Relaxed structures from a DFT study of Ti on Ga's site in Ga3AlAs4 (P-43m)

They can include metastable forms and reference structures, such as a clean host or a free molecule. Learned potentials proposed many of the starting structures, and made any amorphous part.

A periodic cell (Al6As24Ga17Ti, charge +1), relaxed in DD-RSH-CAM with forces of up to 0.10 eV/Å left:
48
Lattice="-5.6712 -5.6712 5.6712 -5.6712 5.6712 5.6712 -5.6712 0 -11.3425" pbc="T T T"
As -7.085 1.413 -7.09
Ga -8.488 -2.814 -5.688
Al -5.647 -0.001 -5.665
Ga -8.524 2.857 -5.654
As -7.073 -1.414 -4.26
As -9.929 1.415 -4.257
As -9.933 -4.25 -4.245
As -4.252 1.414 -4.25
Ga -8.479 0.019 -2.861
Ti -11.345 -2.82 -2.827
Ga -14.199 0.019 -2.81
Ga -2.832 -0.01 -2.837
Ga -11.34 2.843 -2.836
As -9.919 -1.405 -1.409
As -4.249 -1.418 -1.411
As -12.751 1.419 -1.412
As -7.078 1.412 -1.413
As -9.925 4.252 -1.41
Ga -8.485 -2.861 0.018
Al -11.353 0.015 0.014
Al -5.665 -0.006 -0.006
Al -0.021 0 -0.004
Ga -8.503 2.827 0
As -12.749 -1.415 1.417
As -7.081 -1.411 1.41
As -9.92 1.411 1.418
As -4.263 1.415 1.414
As -7.086 4.252 1.41
Ga -11.335 -2.837 2.84
Ga -5.672 -2.838 2.83
Ga -8.504 -0.009 2.835
Ga -2.849 -0.019 2.809
Ga -11.328 2.836 2.836
Ga -5.678 2.836 2.834
Ga -14.163 -0.016 2.861
As -7.084 -4.258 4.249
As -9.929 -1.409 4.26
As -4.262 -1.417 4.258
As -12.745 1.415 4.254
As -7.087 1.411 4.253
As -4.267 4.259 4.261
Ga -8.524 -2.86 5.649
Al -11.345 -0.004 5.676
Al -5.658 0.014 5.659
Ga -8.506 2.826 5.669
As -7.089 -1.409 7.083
As -9.929 1.411 7.084
As -7.084 4.251 7.081

A periodic cell (Al6As24Ga17Ti, net moment 1 μB), relaxed in DD-RSH-CAM:
48
Lattice="-5.6712 -5.6712 5.6712 -5.6712 5.6712 5.6712 -5.6712 0 -11.3425" pbc="T T T"
As -9.944 -1.436 -7.065
As -7.129 1.372 -7.067
Ga -8.474 -2.849 -5.69
Al -5.662 -0.006 -5.673
Ga -8.527 2.825 -5.659
As -9.875 -4.293 -4.275
As -7.069 -1.42 -4.261
As -9.933 1.403 -4.251
As -4.239 1.404 -4.266
As -12.749 4.255 -4.262
Ti -11.337 -2.832 -2.833
Ga -8.468 0.017 -2.843
Ga -2.825 -0.011 -2.841
Ga -11.332 2.838 -2.84
As -9.864 -1.384 -1.391
As -4.247 -1.416 -1.413
As -12.736 1.405 -1.428
As -7.053 1.42 -1.419
As -9.917 4.257 -1.417
Ga -8.47 -2.845 0.01
Al -17.008 -0.003 -0.003
Al -11.325 0.004 -0.001
Al -5.658 -0.003 -0.002
Ga -8.493 2.831 -0.013
As -12.729 -1.434 1.393
As -7.07 -1.408 1.418
As -9.913 1.418 1.411
As -4.248 1.401 1.413
As -7.074 4.251 1.407
Ga -11.318 -2.843 2.82
Ga -5.682 -2.839 2.844
Ga -14.141 -0.033 2.824
Ga -8.496 0.002 2.831
Ga -2.856 -0.044 2.843
Ga -11.327 2.835 2.833
Ga -5.658 2.833 2.824
As -9.93 -1.405 4.242
As -12.738 1.406 4.248
As -7.075 1.42 4.246
As -7.087 -4.266 4.26
As -4.258 4.256 4.255
Ga -8.527 -2.839 5.648
Al -11.34 -0.002 5.667
Al -5.678 0.003 5.669
Ga -8.497 2.831 5.67
As -7.134 -1.387 7.06
As -9.945 1.428 7.08
Ga -8.533 0.023 8.501

A periodic cell (Al6As24Ga17Ti, charge -1, net moment 2 μB), relaxed in DD-RSH-CAM:
48
Lattice="-5.6712 -5.6712 5.6712 -5.6712 5.6712 5.6712 -5.6712 0 -11.3425" pbc="T T T"
As -7.082 -1.408 -9.926
Ga -8.521 -0.028 -8.471
As -9.945 -1.437 -7.061
As -7.132 1.339 -7.026
Ga -8.491 -2.871 -5.674
Ga -8.519 2.8 -5.669
Al -11.313 5.646 -5.69
Al -5.696 -0.028 -5.649
As -9.881 -4.325 -4.311
As -4.242 1.401 -4.272
As -7.088 -1.44 -4.228
As -9.937 1.41 -4.243
Ti -11.344 -2.829 -2.831
Ga -5.678 -2.833 -2.799
Ga -8.489 0.014 -2.812
Ga -2.833 -0.002 -2.836
Ga -11.339 2.836 -2.835
As -4.255 -1.405 -1.397
As -9.87 -1.349 -1.35
As -12.743 1.411 -1.428
As -7.058 1.441 -1.42
As -9.926 4.265 -1.415
Ga -8.491 -2.808 0.013
Al -11.317 0.02 0.012
Al -5.67 0.012 0.008
Ga -8.512 2.837 -0.008
As -12.736 -1.437 1.391
As -7.07 -1.404 1.438
As -9.935 1.443 1.439
As -4.237 1.404 1.407
As -7.083 4.265 1.397
Ga -11.321 -2.836 2.807
Ga -14.161 -0.026 2.798
Ga -8.504 0.017 2.836
Ga -5.659 2.838 2.799
Ga -5.687 -2.836 2.863
As -9.94 -1.403 4.234
As -7.073 1.445 4.232
As -4.251 4.233 4.23
As -7.095 -4.271 4.271
As -12.771 1.404 4.263
Ga -8.518 -2.807 5.655
Al -11.341 0.013 5.665
Al -5.693 0.021 5.66
Ga -8.498 2.838 5.678
As -7.139 -1.35 7.021
As -9.949 1.44 7.092
Ga -8.519 0.013 8.482

A periodic cell (Al6As24Ga17Ti, charge -3), relaxed in DD-RSH-CAM:
48
Lattice="-5.6712 -5.6712 5.6712 -5.6712 5.6712 5.6712 -5.6712 0 -11.3425" pbc="T T T"
As -7.071 -1.396 -9.909
As -9.926 -1.431 -7.059
As -7.137 1.37 -7.044
Ga -8.484 -2.891 -5.686
Al -5.69 -0.004 -5.677
Ga -8.535 2.793 -5.668
As -9.93 -4.261 -4.298
As -7.072 -1.448 -4.251
As -4.252 1.402 -4.271
As -9.948 1.397 -4.242
Ga -5.678 -2.852 -2.805
Ti -11.311 -2.829 -2.762
Ga -8.479 0.021 -2.824
Ga -2.84 -0.013 -2.835
Ga -11.333 2.814 -2.821
As -4.272 -1.393 -1.395
As -12.742 1.383 -1.44
As -7.062 1.45 -1.418
As -9.92 4.263 -1.43
As -9.846 -1.367 -1.342
Ga -8.481 -2.847 0.015
Al -11.312 0.025 -0.001
Al -5.672 0.015 0.017
Ga -8.516 2.833 -0.011
As -12.742 -1.431 1.376
As -7.069 -1.402 1.436
As -9.934 1.441 1.429
As -4.247 1.413 1.396
As -7.081 4.267 1.406
Ga -11.334 -2.838 2.8
Ga -14.177 0.016 2.773
Ga -8.498 0.011 2.837
Ga -5.66 2.85 2.815
Ga -5.672 -2.809 2.857
Ga -2.862 -0.019 2.857
As -7.102 -4.261 4.243
As -9.954 -1.392 4.222
As -12.765 1.388 4.265
As -7.076 1.428 4.252
As -4.269 4.247 4.264
Ga -8.52 -2.782 5.642
Al -11.33 0.002 5.68
Al -5.699 -0.022 5.673
Ga -8.492 2.884 5.676
As -7.096 -1.427 7.07
As -9.933 1.438 7.083
Ga -8.518 -0.034 8.472
Al -11.344 -0.002 11.325

A periodic cell (Al6As24Ga17Ti, charge -3, net moment 2 μB), relaxed in DD-RSH-CAM:
48
Lattice="-5.6712 -5.6712 5.6712 -5.6712 5.6712 5.6712 -5.6712 0 -11.3425" pbc="T T T"
As -7.063 -1.4 -9.908
Ga -8.521 -0.008 -8.477
As -9.916 -1.438 -7.049
As -7.118 1.351 -7.031
Ga -8.479 -2.921 -5.669
Al -5.689 -0.012 -5.651
Ga -8.527 2.75 -5.667
As -9.918 -4.309 -4.317
As -4.248 1.4 -4.266
As -7.08 -1.457 -4.239
As -9.951 1.388 -4.241
Ti -11.329 -2.809 -2.814
Ga -5.679 -2.843 -2.797
Ga -8.481 0.019 -2.807
Ga -2.837 -0.026 -2.833
Ga -11.335 2.795 -2.826
As -4.272 -1.387 -1.392
As -12.735 1.384 -1.428
As -7.063 1.453 -1.412
As -9.934 4.265 -1.431
As -9.858 -1.353 -1.325
Ga -8.489 -2.809 0.024
Al -11.306 0.032 0.031
Al -5.674 0 0.013
Ga -8.527 2.853 -0.009
As -12.758 -1.439 1.377
As -9.924 1.44 1.444
As -4.235 1.405 1.392
As -7.083 4.28 1.401
As -7.052 -1.398 1.451
Ga -11.341 -2.828 2.79
Ga -14.171 0.014 2.789
Ga -8.498 -0.016 2.844
Ga -5.656 2.853 2.791
Ga -5.665 -2.808 2.872
As -9.969 -1.394 4.223
As -7.081 1.45 4.228
As -4.257 4.219 4.247
As -7.089 -4.268 4.252
As -12.773 1.398 4.271
Ga -8.519 -2.782 5.636
Al -5.707 0.013 5.633
Al -5.663 5.65 5.639
Al -11.332 -0.002 5.679
Ga -8.485 2.89 5.676
As -7.131 -1.368 7.01
As -9.934 1.449 7.082
Ga -8.528 -0.012 8.475
